| Formula | Space group | Case | Theory | Remark | Result |
|---|---|---|---|---|---|
| MgO | Fm-3m | N on O's site, net spin 0 μB at charge +3 and 1 μB at charge +2 | HISS + one-dimensional multiphonon theory with HSE06 coupling | it has rearranged away from the named sites; a lower electronic state was found; one charge is never the lowest (negative U); the carrier changes its orbital on the way; one vibration describes it poorly; from an extrapolated curve; other routes probably dominate; such values missed their lab check badly, and real capture can be far faster | direct MPE electron capture cross section at 300 K (initial charge +3) 5.6e-15 cm² |
| zircon-type ZrSiO4 | - | nitrogen-for-oxygen substitution, total spin moment of 0 μB in the +1 charge state and 1 μB in the 0 charge state | DD-r²SCAN + one-dimensional multiphonon theory with HSE06 coupling | one charge is never the lowest (negative U); the same atoms are lower as another defect; a lower electronic state was found; the carrier changes its orbital on the way; one vibration describes it poorly; other routes probably dominate; such values missed their lab check badly, and real capture can be far faster | direct NMP hole capture cross section, 300 K, charge state 0 1.7e-16 cm² |
| monoclinic zirconium oxide | P21/c | chlorine-for-oxygen substitution, 3-fold Zr-coordinated O site, mean distance 2.09 Å, total magnetic moment 0 μB for q = +1 and 1 μB for q = 0 | HISS + one-dimensional multiphonon theory with HSE06 coupling | from an extrapolated curve; near or past the s-wave limit, so it only shows fast capture; such values missed their lab check badly, and real capture can be far faster | direct MPE electron capture cross section at 300 K (initial charge +1) 7.7e-13 cm² |
| HfSiO4 | I41/amd | Co on Hf's site, net spin 5 μB at charge 0 and 4 μB at charge -1 | HSE06 + one-dimensional multiphonon theory | near or past the s-wave limit, so it only shows fast capture; such values missed their lab check badly, and real capture can be far faster | direct NMP hole capture cross section, 300 K, charge state -1 4.1e-14 cm²; direct NMP hole capture cross section, 150 K, charge state -1 8.5e-14 cm²; direct NMP hole capture cross section, 450 K, charge state -1 2.6e-14 cm²; C_p (300 K, direct multiphonon capture, defect charge q = -1 before capture) 2.5e-07 cm³/s; local Arrhenius activation energy of the cross-section for capturing a hole at charge -1, near 300 K -0.03 eV |
| diamond cubic silicon | - | substitutional germanium impurity paired with a substitutional nitrogen impurity, total spin moment of 1 μB in the 0 charge state and 0 μB in the -1 charge state | r²SCAN + one-dimensional multiphonon theory with HSE06 coupling | such values missed their lab check badly, and real capture can be far faster | direct MPE electron capture cross section at 300 K (initial charge 0) 3.2e-14 cm² |
| α-quartz silicon dioxide | - | magnesium-for-silicon substitution paired with a phosphorus-for-silicon substitution, spin magnetic moments of 0 and 1 μB in charge states +1 and 0, respectively, metastable in charge state 0 | DD-r²SCAN + one-dimensional multiphonon theory with HSE06 coupling | it has rearranged away from the named sites; a lower electronic state was found; one vibration describes it poorly; such values missed their lab check badly, and real capture can be far faster | direct NMP hole capture cross section, 300 K, charge state 0 2.3e-24 cm² |
| monoclinic hafnium dioxide | - | barium-for-hafnium substitution paired with an oxygen vacancy, 3-fold Hf-coordinated O site, mean distance 2.08 Å, total magnetic moment 1 μB for q = -1 and 0 μB for q = -2 | HSE06 + one-dimensional multiphonon theory | depends on where the coupling is taken; such values missed their lab check badly, and real capture can be far faster | direct MPE electron capture cross section at 300 K (initial charge -1) 1.4e-19 cm²; direct MPE electron capture cross section at 150 K (initial charge -1) 3.1e-20 cm²; direct MPE electron capture cross section at 450 K (initial charge -1) 2.8e-19 cm²; direct multiphonon electron capture coefficient at 300 K for the defect in charge state -1 1.3e-12 cm³/s; thermal activation energy of σ_n near 300 K, electron capture at q = -1 0.05 eV |
| monoclinic gallia | - | nitrogen-for-oxygen substitution paired with an oxygen vacancy, 3-fold Ga-coordinated O site (mean distance 1.91 Å) and 4-fold Ga-coordinated O site (mean distance 2.01 Å), total magnetic moment 0 μB for q = +1 and 1 μB for q = 0, metastable configuration for q = +1 | r²SCAN + one-dimensional multiphonon theory with HSE06 coupling | one charge is never the lowest (negative U); one vibration describes it poorly; the host also self-traps holes; such values missed their lab check badly, and real capture can be far faster | direct NMP hole capture cross section, 300 K, charge state 0 3.8e-18 cm² |
| sapphire (aluminium oxide) | - | magnesium-for-aluminum substitution paired with an oxygen vacancy, total spin moment of 1 μB in the 0 charge state and 0 μB in the -1 charge state | r²SCAN + one-dimensional multiphonon theory with HSE06 coupling | from an extrapolated curve; other routes probably dominate; such values missed their lab check badly, and real capture can be far faster | direct NMP hole capture cross section, 300 K, charge state -1 2.3e-22 cm² |
| zinc-blende indium(III) phosphide | F-43m | bismuth-for-indium substitution, total spin moment of 1 μB in the +1 charge state and 0 μB in the 0 charge state | DD-r²SCAN + one-dimensional multiphonon theory with HSE06 coupling | other routes probably dominate; such values missed their lab check badly, and real capture can be far faster | direct MPE electron capture cross section at 300 K (initial charge +1) 1.3e-18 cm² |
| diamond-cubic Ge | Fd-3m | Al on Ge's site next to N on Ge's site, net spin 0 μB at charge 0 and 1 μB at charge -1 | r²SCAN + one-dimensional multiphonon theory with HSE06 coupling | one charge is never the lowest (negative U); the carrier changes its orbital on the way; from an extrapolated curve; such values missed their lab check badly, and real capture can be far faster | direct MPE electron capture cross section at 300 K (initial charge 0) 5.1e-14 cm² |
| ordered Hf0.5Zr0.5O2 | Pc | yttrium-for-zirconium substitution paired with hydrogen at an interstitial site, spin magnetic moments of 1 and 0 μB in charge states +1 and 0, respectively, metastable in charge state 0 | DD-r²SCAN + one-dimensional multiphonon theory with HSE06 coupling | the same atoms are lower as another defect; the host also self-traps holes; from an extrapolated curve; near or past the s-wave limit, so it only shows fast capture; such values missed their lab check badly, and real capture can be far faster | direct NMP hole capture cross section, 300 K, charge state 0 3.1e-14 cm² |
| rhombohedral lanthanum aluminum oxide | - | antimony-for-aluminum substitution, total spin moment of 1 μB in the +1 charge state and 0 μB in the 0 charge state | HISS + one-dimensional multiphonon theory with HSE06 coupling | one charge is never the lowest (negative U); other routes probably dominate; such values missed their lab check badly, and real capture can be far faster | direct MPE electron capture cross section at 300 K (initial charge +1) 6.9e-18 cm² |
| tetragonal strontium titanium oxide | I4/mcm | iridium-for-titanium substitution, total spin moment of 1 μB in the 0 charge state and 0 μB in the -1 charge state | HSE06 + one-dimensional multiphonon theory | the carrier changes its orbital on the way; depends on the cell's size; may include a distortion of the host itself; such values missed their lab check badly, and real capture can be far faster | direct MPE electron capture cross section at 300 K (initial charge 0) 8e-17 cm²; direct MPE electron capture cross section at 150 K (initial charge 0) 6.7e-17 cm²; direct MPE electron capture cross section at 450 K (initial charge 0) 1.2e-16 cm²; direct multiphonon electron capture coefficient at 300 K for the defect in charge state 0 9.2e-10 cm³/s; thermal activation energy of σ_n near 300 K, electron capture at q = 0 0.02 eV |
| IGZO (InGaZnO4) | P2/m | nitrogen-for-oxygen substitution paired with a zinc-on-gallium antisite, ordered cation arrangement, at the O site with 2 Ga and 2 Zn nearest neighbours, mean distance 1.99 Å, net magnetization 2 μB in charge state +2 and 1 μB in charge state +1, metastable structure in charge state +2 | r²SCAN + one-dimensional multiphonon theory with HSE06 coupling | one charge is never the lowest (negative U); from an extrapolated curve; other routes probably dominate; such values missed their lab check badly, and real capture can be far faster | direct MPE electron capture cross section at 300 K (initial charge +2) 4e-15 cm² |
| hexagonal lanthanum(III) oxide | P-3m1 | bismuth-for-lanthanum substitution, total spin moment of 1 μB in the -1 charge state and 0 μB in the -2 charge state | DD-r²SCAN + one-dimensional multiphonon theory with HSE06 coupling | one charge is never the lowest (negative U); the same atoms are lower as another defect; depends on where the coupling is taken; such values missed their lab check badly, and real capture can be far faster | direct MPE electron capture cross section at 300 K (initial charge -1) 2.3e-17 cm² |
| bixbyite In2O3 | Ia-3 | interstitial F, net spin 2 μB at charge +1 and 1 μB at charge 0 | DD-r²SCAN + one-dimensional multiphonon theory with HSE06 coupling | the same atoms are lower as another defect; the host also self-traps holes; from an extrapolated curve; near or past the s-wave limit, so it only shows fast capture; such values missed their lab check badly, and real capture can be far faster | direct NMP hole capture cross section, 300 K, charge state 0 8.6e-15 cm² |
| 4H-silicon carbide | - | carbon interstitial paired with oxygen at an interstitial site, total spin moment of 0 μB in the +2 charge state and 1 μB in the +1 charge state | DD-r²SCAN + one-dimensional multiphonon theory with HSE06 coupling | from an extrapolated curve; other routes probably dominate; such values missed their lab check badly, and real capture can be far faster | direct MPE electron capture cross section at 300 K (initial charge +2) 1.9e-24 cm² |
| cubic diamond (carbon) | - | substitutional gold impurity, total spin moment of 1 μB in the +2 charge state and 2 μB in the +1 charge state | r²SCAN + one-dimensional multiphonon theory with HSE06 coupling | the spin is unsure; the carrier changes its orbital on the way; from an extrapolated curve; other routes probably dominate; such values missed their lab check badly, and real capture can be far faster | direct NMP hole capture cross section, 300 K, charge state +1 1.6e-18 cm² |
| wurtzite gallium(III) nitride | - | sulfur-for-nitrogen substitution paired with hydrogen at an interstitial site, total spin moment of 0 μB in the +2 charge state and 1 μB in the +1 charge state | r²SCAN + one-dimensional multiphonon theory with HSE06 coupling | one charge is never the lowest (negative U); the pair isn't bound at some charges; from an extrapolated curve; such values missed their lab check badly, and real capture can be far faster | direct MPE electron capture cross section at 300 K (initial charge +2) 5.2e-15 cm² |
| sinoite (disilicon dinitride oxide) | - | phosphorus-for-silicon substitution, total spin moment of 0 μB in the +1 charge state and 1 μB in the 0 charge state | DD-r²SCAN + one-dimensional multiphonon theory with HSE06 coupling | one charge is never the lowest (negative U); the carrier changes its orbital on the way; from an extrapolated curve; other routes probably dominate; such values missed their lab check badly, and real capture can be far faster | direct MPE electron capture cross section at 300 K (initial charge +1) 7.5e-14 cm² |
| rutile titania | P42/mnm | gold-for-titanium substitution, total spin moment of 0 μB in the +1 charge state and 1 μB in the 0 charge state | HSE06 + one-dimensional multiphonon theory | one charge is never the lowest (negative U); depends on the cell's size; the host also self-traps holes; a lower state was found; other routes probably dominate; depends on where the coupling is taken; such values missed their lab check badly, and real capture can be far faster | direct NMP hole capture cross section, 300 K, charge state 0 7e-23 cm²; direct NMP hole capture cross section, 150 K, charge state 0 6.2e-23 cm²; direct NMP hole capture cross section, 450 K, charge state 0 9.3e-23 cm²; C_p (300 K, direct multiphonon capture, defect charge q = 0 before capture) 5.1e-16 cm³/s; local Arrhenius activation energy of the cross-section for capturing a hole at charge 0, near 300 K 0.01 eV |
| β-silicon nitride | - | boron-for-silicon substitution paired with a silicon-on-nitrogen antisite, 3-coordinate N site, mean N–Si bond length 1.73 Å, spin-only moments 1 μB (charge -1) and 0 μB (charge -2), charge -2 in a higher-lying local minimum | r²SCAN + one-dimensional multiphonon theory with HSE06 coupling | one charge is never the lowest (negative U); the same atoms are lower as another defect; such values missed their lab check badly, and real capture can be far faster | direct MPE electron capture cross section at 300 K (initial charge -1) 7e-20 cm² |
| wurtzite beryllia | P63mc | lithium-for-beryllium substitution, total spin moment of 2 μB in the +1 charge state and 1 μB in the 0 charge state | HISS + one-dimensional multiphonon theory with HSE06 coupling | such values missed their lab check badly, and real capture can be far faster | direct NMP hole capture cross section, 300 K, charge state 0 5.5e-17 cm² |